Simulation summary

DSH run on rock-salt SrO [Fm-3m] finished: theoretical smallest direct gap = 6.525 eV [expt.: smallest direct gap = 5.79 eV (NaCl type, single crystal, 2 K, direct gap at X point)]